First-principles data

1. Ge1 Se4 Sn3 (P2/c, no. 13): r²SCAN-L E_f -0.35 eV atom⁻¹
2. Nb1 Sn2 Te6 (C2/m, no. 12): r²SCAN+rVV10 (remark: doubtful: it includes the strain energy of another functional's geometry) E_f -0.24 eV atom⁻¹